Crystal & Space group & Functional & Remark & Energy of mixing from Co2PtNiAl4 and Co2PtTiAl4 in the Amm2 structure [meV/atom] \\
\hline
Al₈Co₄NiPt₂Ti & Imm2, orthorhombic & WC & doubtful: it includes the strain energy of another functional's geometry & 2.029 \\